Computed values

| crystal | symmetry | functional | formation enthalpy [eV per atom] |
|---|---|---|---|
| Pb₂Sc₂O₅ | P4/mmm | SevenNet-0 (machine-learned potential) | -2.31 |
| Ga₃Al₃P₄Sb₂ | P3m1 | PBEsol+SOC | -0.27 |
| Ag₁₀Au₂In₃Bi | Pmmm | r²SCAN | -0.02 |
| MgCu2HfSe4 | I-4 | PET-OMAD-S (machine-learned potential) | -0.71 |
| ScAl2B6 | P6/mmm | MACE-MPA-0 (machine-learned potential) | -0.33 |
| AgNa₂VSe₄ | I-42m | PBEsol | -0.60 |
| Zr4C2AsSe | P-6m2 | PBEsol | -1.20 |
| SrCoAl₂ | P2₁/m | PBEsol | -0.29 |